1. 1:1 complex of donor SiH₃OH with the N atom of N≡C(C₂H₅): B3LYP-D3(BJ) elongation of the donor bond 0.974 pm
2. BaAuSi (P6̄m2): PBE D_calc 7.28 g/cm3, energy relative to the most stable decomposition products 41 meV atom⁻¹, cohesive energy of the solid 3.76 eV/atom, electronic density of states at the Fermi level N(E_F) 0.71 per eV per atom
3. AlHF2 (Cc): r2SCAN heat of formation -2.57 eV/atom
4. BaAs₄O₆Te (P6/mmm): vdW-DF3-opt2 volume 17.0 Å³/atom